DFT results

aqueous species Zr(OH)₃–NH₂, before the bond indicated by the dash is attacked by B3LYP-D4/C-PCM → Zr–N(leaving group) distance 2.323 Å